Calculated properties

crystal; space group; case; functional; result
alpha-gallium(III) oxide; R-3c, rhombohedral; (0001) surface plane, 6.7 Å film; PET-OMat-S (machine-learned potential); surface energy 0.84 J/m²
WRe2S6; -; two-dimensional crystal; DFT (r2SCAN); density of states within about 0.4 eV of the Fermi level 0.593 states/eV per atom